DFT results

* GaSb in F-43m, interstitial Na at the antiphase boundary on (110), charge +1, relative to its lowest site in the bulk: HSE06 on r2SCAN geometries (VASP) (remark: not checked against measurements) E_site at d = 1.1 Å from the fault center (neighbors: 3 Ga, 1 Sb) 0.049 eV, E_site at d = 3.2 Å from the fault center (neighbors: 4 Ga, 6 Sb) -0.053 eV